First-principles data

optB88-vdW run on trigonal Al3Hg3S3I2Br (No. 157) finished: longitudinal sound speed in the polycrystalline material = 2.618 km s⁻¹, polycrystalline shear wave velocity = 1.451 km s⁻¹, elastic Debye temperature θ_D = 155.8 K